First-principles data

We ran CCSD(T)-corrected RPA+rSE//r2SCAN+rVV10 on SiMe3(NMe2) adsorbed on bare α-quartz SiO2(0001), closed by siloxane bridges (non-dissociative adsorption, θ = 0.70 nm⁻²) (remark: not checked against measurements) and found that its E_slab+ads − E_slab − E_ads,free is -0.43 eV. When B2H6 on fluorinated alpha-Al2O3(0001) with 15.3 bridge-bonded F per nm² (non-dissociative adsorption, θ = 0.73 nm⁻²) is calculated with ωB97M-V//r2SCAN+rVV10 (remark: not checked against measurements), the E_slab+ads − E_slab − E_ads,free is -0.23 eV. We ran RPA@PBEsol//r2SCAN+rVV10 on InMe3 adsorbed on Si(100)-(2×1), with one OH and one H on each dimer, and every OH on the same side of the row (non-dissociative adsorption, θ = 0.85 nm⁻²) (remark: not checked against measurements) and found that its E_slab+ads − E_slab − E_ads,free is -0.72 eV.